With MACE-MPA-0 (machine-learned potential), we obtain for Mo₂PbSrO₈ (I-4, #82) (remark: without LO-TO splitting) a highest zone-center phonon frequency of 840 cm⁻¹. With PET-OMat-S (machine-learned potential), we obtain for BiCuS (P1, #1) (remark: without LO-TO splitting) a highest zone-center phonon frequency of 301 cm⁻¹. Calculations on Au₂PtLu₃ (P4/mmm, #123) with MACE-MPA-0 (machine-learned potential) (remark: without LO-TO splitting) yield a highest zone-center phonon frequency of 96 cm⁻¹. Calculations on Mn2SnSe4 (I-42m) with PET-OMat-S (machine-learned potential) (remark: doubtful: it relaxed to a cell whose proportions differ from the given one's by over 8%; without LO-TO splitting) yield a highest zone-center phonon frequency of 214 cm⁻¹. With SevenNet-l3i5 (machine-learned potential), we obtain for PtMg₂Ca (Cmcm, #63) (remark: without LO-TO splitting) a highest zone-center phonon frequency of 237 cm⁻¹. Calculations on Sc₃As₂Te (P-3m1, #164) with DFT (PBEsol) (remark: without LO-TO splitting) yield a highest zone-center phonon frequency of 261 cm⁻¹. With SG4, we obtain for Sc2NiIn8 (P4/mmm) (remark: without LO-TO splitting) a highest zone-center phonon frequency of 204 cm⁻¹. With SevenNet-0 (machine-learned potential), we obtain for NiLi₃O₂ (P4₂/mnm, #136) (remark: without LO-TO splitting) a highest zone-center phonon frequency of 1037 cm⁻¹. Calculations on CsRbPdSi2 (P3m1) with DFT (PBEsol) (remark: without LO-TO splitting) yield a highest zone-center phonon frequency of 641 cm⁻¹. Calculations on Ba4W2SO7 (C2/m) with PET-MAD-S 1.6 (machine-learned potential) (remark: without LO-TO splitting) yield a highest zone-center phonon frequency of 605 cm⁻¹. With PET-OMAD-S (machine-learned potential), we obtain for Cu₂Pd₄YSi (R-3m, #166) (remark: without LO-TO splitting) a highest zone-center phonon frequency of 404 cm⁻¹. Calculations on Hf2Sn2S7Se (P3m1) with rVV10 (remark: without LO-TO splitting) yield a highest zone-center phonon frequency of 331 cm⁻¹. Calculations on FeCo3Pd3 (R3m) with EAM (force field) (remark: without LO-TO splitting) yield a highest zone-center phonon frequency of 267 cm⁻¹. Calculations on MgBaAsO₄F (C2/c, #15) with SevenNet-0 (machine-learned potential) (remark: without LO-TO splitting) yield a highest zone-center phonon frequency of 784 cm⁻¹. Calculations on C₂₀H₁₄N₂O₈ (P-1, #2) (at 2 GPa) with r2SCAN+D3(BJ) (remark: without LO-TO splitting) yield a highest zone-center phonon frequency of 3244 cm⁻¹. With rSCAN, we obtain for Pt₃Co (P4/mmm, #123) (remark: without LO-TO splitting) a highest zone-center phonon frequency of 240 cm⁻¹.